Calculated properties

We ran r2SCAN meta-GGA on AlH3Na (space group Imm2) and found that its magnitude of the Al quadrupole coupling constant is 6.24 MHz and its highest Al NQR frequency is 1.73 MHz.
We ran r2SCAN+rVV10 on La2PtS (space group R-3m) and found that its magnitude of the S quadrupole coupling constant is 0.857 MHz and its highest S NQR frequency is 0.428 MHz.
We ran r2SCAN meta-GGA on BiNbO6Sr (space group P-31c) and found that its magnitude of the Bi quadrupole coupling constant is 71.1 MHz, its highest Bi NQR frequency is 11.8 MHz, its V_zz(Nb) is 2.57 ×10²¹ V/m², its EFG asymmetry (Nb) is 0.00, its magnitude of the Nb quadrupole coupling constant is 19.9 MHz and its highest Nb NQR frequency is 3.32 MHz.
We ran r2SCAN meta-GGA on Au6Pd2V (space group C2/m) and found that its magnitude of the Pd quadrupole coupling constant is 44.6 MHz and its highest Pd NQR frequency is 13.3 MHz.
We ran r2SCAN meta-GGA on BaMgRh (space group P4/nmm) and found that its magnitude of the Mg quadrupole coupling constant is 0.291 MHz, its highest Mg NQR frequency is 0.087 MHz, its V_zz(Rh) is -3.06 ×10²¹ V/m² and its EFG asymmetry (Rh) is 0.00.
When Cl2I3Na2Rb3 (space group I4/mmm) is calculated with r2SCAN+rVV10, the magnitude of the Cl quadrupole coupling constant is 4.62 MHz and the highest Cl NQR frequency is 2.31 MHz.
We ran r2SCAN meta-GGA on Al2Mg2Tm3 (space group Cmmm) and found that its magnitude of the Al quadrupole coupling constant is 7.39 MHz and its highest Al NQR frequency is 2.20 MHz.
When CaNi4Sn2 (space group I4/mcm) is calculated with r2SCAN meta-GGA, the magnitude of the Ni quadrupole coupling constant is 8.62 MHz, the highest Ni NQR frequency is 4.34 MHz, the V_zz(Sn) is 12.0 ×10²¹ V/m² and the EFG asymmetry (Sn) is 0.56.